Computed values

BiInSTe2, sheet by LDA => average two-dimensional elastic modulus E_2D 59.90 N/m
rock-salt aluminium nitride, fixed TiN cell by PBEsol => mean nearest-neighbour distance 2.102 Å, ⟨d_NN⟩ (Al site, 6-fold coordination) 2.102 Å
ZrHf3O8 in Pm-3m by PBE => average electron effective mass 0.88 m₀
Ba2ScNbO6 in P4/mmm by r²SCAN => computed energy band gap 0.9 eV